Calculated properties

HSE06 run on ordered PbSnSTe₀.₂₅Se₀.₇₅ [Cm, no. 8] (remark: doubtful: it includes the strain energy of another functional's geometry) finished: mixing energy relative to PbSnSSe and PbSnSTe in the R-3m structure = -2.175 meV per atom